DFT results

r2SCAN meta-GGA run on CsGa3(SeO3)2F6 (P6_3mc) finished: square root of the c-axis mean-square displacement (MSD) of Cs at 298 K = 0.161 Å, root-mean-square displacement of cesium perpendicular to the c axis at 298 K = 0.144 Å, square root of the c-axis mean-square displacement (MSD) of Ga at 298 K = 0.102 Å, root-mean-square displacement of gallium perpendicular to the c axis at 298 K = 0.080 Å, square root of the c-axis mean-square displacement (MSD) of Se at 298 K = 0.088 Å, root-mean-square displacement of selenium perpendicular to the c axis at 298 K = 0.094 Å
r2SCAN meta-GGA run on CaLa4Si3O13 (P6_3) finished: 1D u_rms(Ca) at 298 K = 0.091 Å, 1D u_rms(La) at 298 K = 0.072 Å, 1D u_rms(Si) at 298 K = 0.067 Å, 1D u_rms(O) at 298 K = 0.097 Å